{"formula": "amorphous indium-gallium oxide (1:1 In:Ga)", "case": "Ga atom (neighbours O at 1.82, 1.83, 1.86 and 1.87 Å; nearest metal Ga at 3.16 Å; 3.92 Å from the defect) at an O vacancy holding one H (charge 0; as H on metal; the missing O was bonded to 3 In and 1 Ga; nearest metals Ga at 1.7 Å, In at 2.2 Å, In at 2.7 Å, In at 2.8 Å and Ga at 3.5 Å)", "xc": "HSE06 on r2SCAN geometries", "remark": "a learned potential made the glass; this form is never the stable one in HSE06", "s-channel spin population in the atom's projector augmented-wave sphere [electrons]": 0.005, "p-electron spin moment of the atom within its PAW sphere [electrons]": 0.006, "d component of the site-projected spin magnetisation (PAW sphere) [electrons]": 0.001}
{"formula": "Be-substituted polar orthorhombic Hf0.5Zr0.5O2 with Be on 3.12% of cation sites and 1.56% of the O sites vacant to compensate it", "case": "epitaxially strained to the (111) plane of the polar phase at -2% biaxial strain, in its own lowest-energy orientation, single Zr16Hf15BeO63 SQS", "xc": "r2SCAN+rVV10", "cell volume normalised by the number of cation sites [Å3]": 32.79, "half the trace of the in-plane stress tensor (tensile positive) [GPa]": -6.6}